Formula, System, Functional, Remark, Solute-to-nearest-Rh distance for the H solute [Å], Q_Bader(H solute) [e], Hydrogen solute atomic volume from Voronoi analysis [Å^3]
interfacial H in the Rh(111)/two-layer graphene coincidence supercell, "most stable site, one solute atom per 0.81 nm², matched at 13:16 surface cells, rotated by 13.9°, graphene strained by -1.6% and -1.6%", r2SCAN+rVV10, "an idealized interface, with no sites tried inside the graphene", 1.82, -0.19, 11.5